First-principles data

We ran r²SCAN + T-matrix and Boltzmann transport on H on O's site in alpha-Al2O3 (space group R-3c) (charge +1, no free-carrier scattering, 1e20 defects/cm³) (remark: this method missed its lab check on dopants that give free carriers; the defect's scattering is probably a little low) and found that its average phonon-defect scattering rate at 2 THz due to force-constant changes only is 0.28 ns⁻¹, its average phonon-defect scattering rate at 3 THz due to force-constant changes only is 1.5 ns⁻¹, its average phonon-defect scattering rate at 4 THz due to force-constant changes only is 5.8 ns⁻¹, its average phonon-defect scattering rate at 6 THz due to force-constant changes only is 70 ns⁻¹, its average phonon-defect scattering rate at 8 THz due to force-constant changes only is 76 ns⁻¹ and its average phonon-defect scattering rate at 12 THz due to force-constant changes only is 81 ns⁻¹.
We ran r2SCAN meta-GGA on an O atom (bonded to 3 In and 1 Zn; 2.69 Å from the defect) at an O vacancy holding one H (charge +1; as H on metal; the missing O was bonded to 3 In and 1 Zn; nearest metals In at 1.9 Å, In at 2.5 Å, Zn at 2.6 Å, In at 2.7 Å and In at 3.3 Å) in amorphous phase of In-Ga-Zn-O with 2:1:1 cation stoichiometry (remark: such values missed their lab check; a learned potential made the glass; includes a lasting rearrangement of the glass) and found that its oxygen-17 quadrupolar coupling C_Q is -2.60 MHz and its ηQ is 0.19.
When the aqueous cleavage of the B-O bond of B(OH)2-OSi(OH)3 (a cluster model of borosilicate glass) by NH2O⁻ (3 further explicit waters, etchant at 1 mol/L, associative path) is calculated with PBE0-D3(BJ)/SMD//B3LYP-D4 (remark: this method missed its lab check), the Gibbs energy of activation at 25 °C taken as the largest increase from the reactants or any preceding minimum is 48.9 kJ mol⁻¹ and the log10 of the reaction rate per bond in 1/s from the Eyring equation at 25 °C with 1 M etchant is 4.2.
We ran r²SCAN+rVV10//rev-vdW-DF2 on Mo/N-terminated β-Mo₂N(001) with an adsorbed layer of OH (A = 1.08 nm²) (remark: not checked against measurements) and found that its integral formation energy per adsorbate at 0.9 nm⁻², H₂O(g)/H₂(g) references is -1.10 eV, its integral formation energy per adsorbate at 3.7 nm⁻², H₂O(g)/H₂(g) references is -1.34 eV, its integral formation energy per adsorbate at 5.6 nm⁻², H₂O(g)/H₂(g) references is -1.31 eV, its integral formation energy per adsorbate at 7.4 nm⁻², H₂O(g)/H₂(g) references is -1.29 eV, its integral formation energy per adsorbate at 9.3 nm⁻², H₂O(g)/H₂(g) references is -1.28 eV and its integral formation energy per adsorbate at 11.1 nm⁻², H₂O(g)/H₂(g) references is -1.22 eV.
We ran transition-state theory on ωB97M-V//PBE0-D3(BJ) on the gas-phase reaction InMe2(nBu) → InHMe2 + C4H8 (C4H8: 1-butene) (remark: not checked against measurements) and found that its log10(k∞/s⁻¹) at 200 °C is -3.7, its log10(k∞/s⁻¹) at 300 °C is -0.8 and its log10(k∞/s⁻¹) at 400 °C is 1.2.
We ran RPBE//rev-vdW-DF2 on wurtzite ZnO (remark: not checked against measurements; has imaginary modes) and found that its ΔEf is -1.30 eV atom⁻¹. Measurements on it find a formation enthalpy of -348.28 kJ/mol (zincite, 298 K).
When butanethiol adsorbed on H/Ge(100)-(2×1) at one H per dimer atom (supercell area of 1.28 nm²) is calculated with r²SCAN+rVV10, the supercell dipole moment change due to adsorption, positive when the positive end points to the vacuum is 0.20 e Å, the zero-point vibrational energy correction to E_ads is 0.02 eV and the entropy change upon adsorption within the harmonic approximation, T = 250 °C, p = 1 bar is -161 J/(mol K).
When an O atom (bonded to 1 In, 2 Ga and 1 Zn; 3.87 Å from the defect) at an O vacancy holding one H (charge -1; as H on metal; the missing O was bonded to 3 Ga; nearest metals Ga at 1.4 Å, Zn at 2.0 Å, Ga at 2.3 Å, Zn at 3.0 Å and Ga at 3.2 Å) in amorphous In-Ga-Zn oxide (In:Ga:Zn = 1:2:1) is calculated with LAK on r²SCAN geometries (remark: such values missed their lab check; a learned potential made the glass; metals trap two of the electrons, and in HSE06 such forms are almost never as stable as charge +1), the oxygen-17 quadrupolar coupling C_Q is 2.53 MHz.
When the reaction Ti(NH2)(Cp)* + H* → Ti(NH2)* + CpH* on N/Ti-terminated TiN(100) is calculated with rev-vdW-DF2 (remark: this method puts whole depositions too far uphill), the ΔE of reaction with adsorbates at infinite separation is 2.30 eV.
When the gas-phase dissociation CuMe → Cu + CH3 is calculated with B2GP-PLYP-D3(BJ)//ωB97X-D3(BJ) (remark: not checked against measurements), the bond cleavage energy at 0 K is 2.38 eV.
When the removal of one surface atom as RuF5(g) on F-covered Ru(0001) at a coverage of 15.9 F atoms/nm², starting from the clean surface (cell area 0.76 nm²) is calculated with rev-vdW-DF2//r²SCAN+rVV10 (remark: not checked against measurements; an upper bound), the energy of removal at the most favourable site found, using surface ligands where any are needed is 3.48 eV.
We ran GGA-PBEsol on the band of the Si-O stretch of OH bonded to Si (mixed with the Si-O stretch of O bonded to Hf and Si; motion of the slab's own bonds; 2 modes per cell) at the reacting site after the step O-H* + O-Hf(C5H5)(NMe2)2* → (O)2Hf(C5H5)(NMe2)* + HNMe2 (earlier: HfCp(NMe2)3 binds at O-H and loses NMe2 as HNMe2) on amorphous SiO2 with 4.1 OH per nm² (1.5 nm² cell) (remark: such values missed their lab check in r2SCAN+rVV10; one small patch, and a learned potential made the glass; the product may have lower forms) and found that its mean harmonic wavenumber weighted by IR intensity is 956 cm-1.
When the Zn–Ge pair (neutral atoms, isolated) (lowest state found, E(AB) − E(A) − E(B)) is calculated with scalar-relativistic LDA (remark: not checked against measurements), the interaction energy at a separation of 1.2 Å is 37.74 eV, the interaction energy at a separation of 1.3 Å is 23.53 eV, the interaction energy at a separation of 1.4 Å is 14.56 eV, the interaction energy at a separation of 1.5 Å is 8.775 eV, the interaction energy at a separation of 1.6 Å is 5.005 eV and the interaction energy at a separation of 1.8 Å is 0.947 eV.
We ran r2SCAN meta-GGA on an In atom (bonded to 6 O; 3.69 Å from the defect) at an O vacancy holding two H (charge +2; as one H on metal and a hydroxyl; the missing O was bonded to 1 In, 1 Ga and 2 Zn; nearest metals Ga at 1.8 Å, Zn at 2.1 Å, In at 2.3 Å, Zn at 2.5 Å and Zn at 3.3 Å) in amorphous InGaZnO₄ cooled from the melt at 270 K/ps (remark: such values missed their lab check, which had only other elements; a learned potential made the glass) and found that its ¹¹⁵In NMR quadrupolar coupling parameter C_Q is 169 MHz and its ηQ is 0.71.
When the 12 O atoms (those within 4 Å of the defect) at an O vacancy holding one H (charge +1; as H on metal; the missing O was bonded to 1 In and 2 Ga; nearest metals Ga at 1.7 Å, In at 2.0 Å, Ga at 2.8 Å, Ga at 2.9 Å and Ga at 3.3 Å) in amorphous phase of In-Ga-Zn-O with 2:3:1 cation stoichiometry is calculated with r2SCAN meta-GGA (remark: not checked against measurements; a learned potential made the glass; without the cell's charged background, about 0.2 eV higher per unit of positive charge), the mean initial-state O 1s core-level shift (CLS) in binding energy vs. the same atoms without the defect is -0.10 eV.
When NH2NH adsorbed on Mo(110) precovered with 1.7 (Cp) per nm² (1.75 nm² cell) is calculated with rev-vdW-DF2, the shortest N-Mo distance (adsorbate N, surface Mo) is 2.17 angstrom, the N–H bond length in the adsorbate is 1.03 angstrom and the internal N-N bond length of the adsorbate is 1.46 angstrom.
We ran rev-vdW-DF2 on an isolated Ir adatom on clean β-Si₃N₄(0001) (unreacted adsorbed state) (remark: the same calculation in r2SCAN+rVV10 missed its lab check; the surface is metastable, as it has a lower form) and found that its E_bind vs. free atom (> 0 if bound) is 6.22 eV.
When the solid phase of Si₂I₆ (molecular crystal in the R3̄ structure, primitive cell of 1 formula unit) is calculated with rev-vdW-DF2 (remark: this method missed its lab check on differences between like compounds; this functional's sublimation energies depend on the pseudopotentials), the energy of sublimation in the static-lattice approximation is 119.0 kJ mol⁻¹, the heat of sublimation at 298 K is 114.1 kJ mol⁻¹, the negative of the intermolecular contribution to the lattice energy (−U_inter) is 119.9 kJ mol⁻¹ and the intramolecular energy change on going from the crystal conformation to the relaxed gas-phase conformation is -0.9 kJ mol⁻¹.
We ran scalar-relativistic PBE0 on the C–Hf pair (neutral atoms, isolated) (lowest-lying state found, classical elastic scattering, repulsive part of the interaction, vs. relative kinetic energy) (remark: not checked against measurements) and found that its σm at 100 eV is 2.55 Å², its σm at 300 eV is 1.55 Å², its σm at 1000 eV is 0.774 Å² and its σm at 3000 eV is 0.362 Å².
When C_Hf in ordered Hf₀.₅Zr₀.₅O₂ (space group P2₁, #4) (atomically ordered alloy) is calculated with DD-RSH-CAM, the lower limit of the stable charge states is -4 e.
When the aqueous cleavage of the Si-O bond of Si(OSiH3)3-OH (a cluster model of SiO2) by H3PO4 with H3O⁺ (3 further explicit waters, etchant at 1 mol/L, its parts already together, associative path) is calculated with LC-ωPBE-D3(BJ)/SMD//B3LYP-D4 (remark: this method missed its lab check), the G_rel of the reactant complex (RC) at 25 °C, with the infinitely separated reactants set to zero is 20.0 kJ mol⁻¹, the ΔG‡(TS1) vs. separated reactants (Si–O formation + H transfer, 25 °C) is 53.2 kJ mol⁻¹, the ΔG(separated reactants → intermediate adduct) at 25 °C is 52.0 kJ mol⁻¹ and the ΔG(separated reactants → product complex) at 25 °C is 4.3 kJ mol⁻¹.
We ran r2SCAN meta-GGA on a single F-for-O substitution in an amorphous oxide with cation composition In:Ga:Zn = 4:2:3 (charge -1, as a fluoride ion, with two electrons trapped near it, with F bonded to In at 2.16 Å, In at 2.33 Å, In at 2.35 Å, In at 2.61 Å) (remark: a learned potential made the glass; in a larger cell the conduction band may take its electrons) and found that its highest harmonic vibrational frequency of the defect atoms (host fixed) is 319 cm-1 and its Bader charge q_Bader of that F is -0.82 e.
We ran ωB97X-D3(BJ) on the reactant complex of the gas-phase oxygen transfer MoCp2 + N2O → MoOCp2 + N2 (triplet state) and found that its N–O separation for the bond that undergoes scission in the reaction is 1.18 angstrom, its N-O Mayer bond order (bond broken by the reaction) is 1.70, its Mo–O separation for the bond created by the reaction is 4.19 angstrom and its MBO of the Mo–O bond that forms in the reaction is 0.00.
We ran scalar-relativistic CCSD(T) on the N–Mo pair (neutral atoms, isolated) (lowest state found, E(AB) − E(A) − E(B)) (remark: not checked against measurements) and found that its interaction energy at a separation of 0.3 Å is 2384.3 eV, its interaction energy at a separation of 0.35 Å is 1619.7 eV, its interaction energy at a separation of 0.4 Å is 1138.1 eV, its interaction energy at a separation of 0.45 Å is 824.9 eV, its interaction energy at a separation of 0.5 Å is 612.9 eV and its interaction energy at a separation of 0.6 Å is 350.1 eV.
When a recoiling Mg atom in MgO (space group Fm-3m) (bonded to 6 O, 184-atom cell at 0 K, kicked about 3° off [110], 43° from pointing at a bonded neighbour, on a line that passes 0.1 Å from the Mg atom 3.0 Å ahead, one trajectory after a recoil of 35.7 eV) is calculated with r2SCAN meta-GGA (remark: not checked against measurements), the max. PE over trajectory frames (perfect lattice taken as zero) is 22.68 eV.
We ran HSE06 on r²SCAN geometries on P42/mnm SnO₂ with [Si_Sn] = 1.1×10²¹ cm⁻³ (4.17% of Sn sites) (periodically repeated neutral dopants, lattice constants fixed at the undoped r2SCAN values, no SOC) (remark: not checked against measurements) and found that its rms electron–impurity matrix element times supercell volume at momentum transfer 0.65 Å⁻¹, 1.50 eV from the band edge is 55 eV Å³.
We ran GGA-PBEsol on a periodic (001) heterostructure of alternating B1-phase MgO and BeO layers (3 and 1 cation planes in turn, stress-free, space group P21, pseudocubic axes a ≤ b, single domain at 0 K and fixed strain) (remark: not checked against measurements; functionals give different space groups; r2SCAN+rVV10 misses the rise in permittivity seen in real (Be,Mg)O films) and found that its out-of-plane dielectric constant between fields of ±1 MV/cm is 17.8, its induced polarization perpendicular to the layers at E = 1 MV/cm is 1.49 μC/cm² and its volumetric energy density on charging to 1 MV cm⁻¹ perpendicular to the layer planes is 0.74 J/cm³.
When the aqueous SiH(NH₂)₂-NHSiH₃ + OH⁻ reaction (Si–N cleavage, cluster model of hydrogen-rich nitride or polysilazane) (microsolvated by 3 extra waters, 1 mol/L etchant, associative route) is calculated with LC-ωPBE-D3(BJ)/SMD//B3LYP-D4 (remark: this method missed its lab check), the ΔG(separated reactants → product complex) at 25 °C is -21.8 kJ mol⁻¹.
When interstitial O atom in the vicinity of the a-Al₂O₃/a-InGaZnO₄ interface (3.9 Å into the amorphous InGaZnO4 from interface 1, bonded to 1 Ga + 2 O at charge +2, bonded to 1 Ga + 2 In at charge -2) is calculated with TASK (remark: one site in one model; the same calculation in HSE06 missed its lab check), the effective correlation energy U (negative for negative-U behavior), charge state -1 is 0.05 eV.
When O on C's site next to interstitial F in 4H-SiC (space group P63mc) (4H polytype, charge 0, spin 1/2, on the quasi-cubic site of C, about Cs symmetry, nucleus: Si with 4 C at 1.87 to 1.89 Å, 2.73 Å from the atom with the most spin, mean of 2 alike) is calculated with r²SCAN on HSE06 geometries, the N↑ − N↓ in the atom's Voronoi cell is 0.057 electrons.
We ran a collision-limit estimate on PBE0-D3(BJ) on the gas-phase reaction Ti(SiH3)(NMe2)3 → Ti(NMe2)3 + SiH3 (remark: not checked against measurements) and found that its upper bound on log10(k∞/s⁻¹) at 200 °C is -7.6, its upper bound on log10(k∞/s⁻¹) at 300 °C is -3.1 and its upper bound on log10(k∞/s⁻¹) at 400 °C is 0.1.
We ran LAK on r²SCAN geometries on a Ga atom (bonded to 5 O at 1.83 to 2.06 Å) in non-crystalline Ga-Zn oxide of metal composition Ga:Zn = 2:1 (pristine, quenched model 1) (remark: such values missed their lab check; a learned potential made the glass) and found that its NQCC C_Q for Ga-71 is -11.2 MHz.